Calculated properties

## bare Ir(111), band of the symmetric C-H stretch of CH2 bonded to C and Ir (mixed with the antisymmetric C-H stretch of CH3 bonded to C; one mode per cell) at the reacting site after the step ZnEt2 → ZnEt* + Et*, 1.0 nm² cell
r2SCAN+rVV10 results
remark: noisy force constants; the product may have lower forms
longitudinal Cartesian force constant between the bonded atoms: 29.4 eV/Å²